Computed values

monoclinic hafnium(IV) oxide, defect pair of a Zr substitutional on Hf and a La substitutional on Hf, net spin 1 μB at charge 0 and 0 μB at charge -1 by r²SCAN (remark: from an extrapolated curve; such values missed their lab check) -> relaxation energy (charge 0, from the geometry of charge -1) 0.69 eV, Huang Rhys factor (charge 0, from the geometry of charge -1) 23